Computed values

WC run on CdSiSb2 in I-42d finished: theoretical band gap = 0.2 eV
HSEsol run on (100) ordered Ga0.2Al0.8N surface in I-4, 7.0 Å thick film finished: theoretical band gap = 1.6 eV
hybrid DFT (HSE06) run on KTlI2 in R-3m, (11-20) surface, 4.9 Å film finished: theoretical band gap = 4.3 eV
HISS run on Ba2AuN in R3m, (11-20) surface, 4.0 Å film finished: theoretical band gap = 1.9 eV